Computed values

According to r2SCAN+rVV10, a single Ti adatom on clean MgO(100) (adsorbed without reacting with the surface) (remark: this method missed its lab check) has a binding energy relative to the free atom (positive = bound) of 1.53 eV.
According to PBEsol, a Ta monomer on Mo(110) (adsorbed without reacting with the surface) (remark: the same calculation in r2SCAN+rVV10 missed its lab check) has a binding energy relative to the free atom (positive = bound) of 7.71 eV.
At the PBEsol level, one Mo atom on an otherwise adsorbate-free monoclinic HfO2(-111) slab (adsorbed without reacting with the surface) (remark: the same calculation in r2SCAN+rVV10 missed its lab check; rests on an intact structure that is metastable against reacting with the surface) shows a binding energy relative to the free atom (positive = bound) of 1.43 eV.
According to RPBE, a single Ag adatom on clean TaC(100) (adsorbed without reacting with the surface) (remark: the same calculation in r2SCAN+rVV10 missed its lab check) has a binding energy relative to the free atom (positive = bound) of 1.16 eV.
At the rev-vdW-DF2 level, a single Ag adatom on clean InP(110) (adsorbed without reacting with the surface) (remark: the same calculation in r2SCAN+rVV10 missed its lab check) shows a binding energy relative to the free atom (positive = bound) of 1.70 eV.
According to r2SCAN+rVV10, a single Ag adatom on Si(111), with one CH3 on each top Si atom (unreacted with the surface) (remark: this method missed its lab check) has a binding energy relative to the free atom (positive = bound) of 0.25 eV.
At the PBEsol level, a single Ti adatom on 4H-SiC(0001), with one H on each top Si atom (surface reaction allowed) (remark: the same calculation in r2SCAN+rVV10 missed its lab check; it reacts with the surface, and a lower structure may well be missing) shows a binding energy relative to the free atom (positive = bound) of 2.46 eV.
According to HSE06+D3(BJ)//r2SCAN+rVV10, a single Rh adatom on fluorinated α-Al2O3(0001), with 15.3 bridging F per nm² (unreacted with the surface) (remark: the same calculation in r2SCAN+rVV10 missed its lab check) has a binding energy relative to the free atom (positive = bound) of 0.35 eV.